First-principles data

| Crystal | Space group | Method | Average electron effective mass [mₑ] |
|---|---|---|---|
| MnSb$_4$SeS$_6$ | C2/m, #12 | r2SCAN+rVV10 | 0.22 |
| LiBa4Pu3O12 | C2/m | DFT-r2SCAN | 12.00 |
| CsBaRhH$_6$ | F$\bar{4}$3m, #216 | DFT-r2SCAN | 1.10 |
| Tl$_2$Sc$_2$PaS$_6$ | C2/m, #12 | r2SCAN+rVV10 | 2.30 |
| Ca$_3$SeS$_2$ | P$\bar{3}$m1, #164 | DFT-r2SCAN | 0.42 |
| C$_{10}$H$_8$N$_6$O$_4$Tl$_2$ | P2$_1$/c, #14 | r2SCAN+rVV10 | 5.70 |
| MgB3O3(OH)5·5H2O | P-1 | r2SCAN+rVV10 | 0.55 |
| LiAg$_2$IrF$_8$ | P2/m, #10 | r2SCAN+rVV10 | 2.40 |
| WO(PO$_4$) | Pna2$_1$, #33 | r2SCAN+U | 1.10 |
| BaCaCuF$_7$ | P2$_1$/c, #14 | DFT-r2SCAN | 32.00 |
| MgMnF$_6$ | R$\bar{3}$, #148 | r2SCAN+U | 6.00 |
| CaMn(SO4)2 | P-3m1 | r2SCAN+U | 1.90 |
| KGaF$_4$ | Cmcm, #63 | DFT-r2SCAN | 0.59 |
| CsDySnBr6 | P312 | r2SCAN+rVV10 | 1.50 |
| Rb$_2$Cr$_2$TiSe$_6$ | C2/m, #12 | r2SCAN+rVV10 | 2.40 |
| C$_{15}$H$_{14}$Cl$_2$N$_2$O$_2$ | P$\bar{1}$, #2 | r2SCAN+rVV10 | 2.90 |